## ordered Mg$_{0.5}$Cd$_{0.5}$SnP$_{2}$ (I-4, No. 82)
r2SCAN+SOC results
mean atomic volume: 25 Å3/atom